Q: What does transition-state theory on optB88-vdW//r2SCAN+rVV10 (no better than guessing on published processes) give for the initial uptake of tricarbonyl(trimethylenemethane)ruthenium after the inhibitor aniline (100 Pa; a full layer wherever it stays) on adsorbate-free C54-TiSi₂(001) with respect to amorphous SiO₂ with 4.1 surface OH groups/nm² (gas-phase precursor at a pressure of 10 Pa) (remark: r2SCAN+rVV10 missed its lab check on sticking probabilities; first steps on ideal surfaces, not a film's selectivity; one patch of a glass that a learned potential made; the reference surface relaxed to a lower form; the slab has a lower form; this approach missed its lab check on selectivity; uptake on TiSi2(001) is rough)?
A: The base-10 logarithm of the TiSi₂(001)-to-SiO₂ uptake rate ratio at 150 °C is -43.2.